First-principles data

r2SCAN+rVV10 predicts that monoclinic RbCdNpTe₃ (P2₁/m) has a ⟨q_Bader⟩(Rb) of 0.80 e, a ⟨q_Bader⟩(Cd) of 0.50 e, a ⟨q_Bader⟩(Np) of 1.66 e and a ⟨q_Bader⟩(Te) of -0.99 e.
DFT (r2SCAN) gives Ni7Sb3 (C2/m) a density of states at the Fermi energy including spin-orbit interaction of 0.63 per eV per atom.
DFT (r2SCAN) predicts that orthorhombic Y₂FeSn₄ (Amm2) has a nearest-neighbour Fe–Sn distance of 2.49 angstrom, a shortest Sn–Sn distance of 2.96 angstrom and a nearest-neighbour Y–Sn distance of 3.21 angstrom.
r2SCAN+SOC gives tetragonal La₂MgN₂Cl₂ (I4/mmm) a r2SCAN gap with SOC of 0.95 eV.
DFT (r2SCAN) predicts that monoclinic Sc₃Cu₄Ga₂ (C2/m) has a ⟨q_Bader⟩(Sc) of 1.57 e, a ⟨q_Bader⟩(Cu) of -0.84 e and a ⟨q_Bader⟩(Ga) of -0.68 e.
DFT (r2SCAN) predicts that hexagonal UPH (P-6m2) has a calculated band-gap energy (incl. SOC) of 0.00 eV.
r2SCAN+SOC gives triclinic C₁₅H₁₁F₂NO (P-1) a magnitude of the valence-band spin splitting of 0.00 meV, a k-linear spin-splitting coefficient of the valence band of 0.00 eV Å, a conduction band spin-splitting energy of 0.00 meV and a CB spin-splitting coefficient α of 0.00 eV Å.
r2SCAN+U predicts that rhombohedral Sr₃ScCrO₆ (R-3c) has a density-of-states mass of conduction electrons of 4.6 m₀, a conduction band effective density of states Nc at 300 K of 2.5e+20 cm⁻³, a ΔE to next CB (same spin) of 0.20 eV, a hole effective mass mh* of 13 m₀, a hole density-of-states effective mass of 18 m₀ and an effective density of states in the valence band at 300 K of 1.9e+21 cm⁻³.